First-principles data

Within HSE06, BaSrHfS4 in Cmcm is found to have a D_calc of 4.724 g cm⁻³, a mean NN distance of 2.632 angstrom, a unit-cell edge length a of 6.965 angstrom, a b lattice parameter of 15.41 angstrom and a c of 6.965 angstrom.
Within GGA-PBEsol, CoNiV2Sb4 in P-3m1 is found to have an E_f of -0.1 eV atom⁻¹.
YCu3B2 in P6/mmm was studied in HSE06, where its volume equals 12 A^3/atom.
ScHfIrCo in F-43m was studied in HSE06, where its average DOS within approximately ±0.2 eV of the Fermi level equals 0.213 states/eV per atom, its spin polarization around the Fermi energy equals 64.48 % and its maximum spin magnetic moment on a single atom equals 1.667 Bohr magnetons.
HfPo in P6_3/mmc was studied in GGA-PBEsol, where its bulk modulus K equals 89 GPa.
Ba2SrO3 in Immm (atomic ordering with Immm symmetry) was studied in LDA, where its volume equals 19 A^3/atom.
Li6TaBiO8 in Fmm2 (-3% uniaxial strain along [010]) was studied in GGA-PBEsol (remark: doubtful), where its hole effective mass (harmonic mean over directions) equals 2.478 m_0.
Within r²SCAN, AuRh7 in Fm-3m is found to have a ΘD (elastic) of 419.8 K.
Ca3Au2AgIn3 in P-62m was studied in SG4, where its volume equals 23 A^3/atom.
IrSbP in P2_1/c was studied in GGA-PBEsol, where its computed lowest direct band-gap energy E_dir equals 0.995 eV.
BaSr3O4 in Cmmm was studied in r²SCAN, where its volume equals 18 A^3/atom.
Within LDA, PbZn3S3Te in R3m (remark: doubtful: it includes the strain energy of another functional's geometry) is found to have an E_f of -0.6 eV atom⁻¹.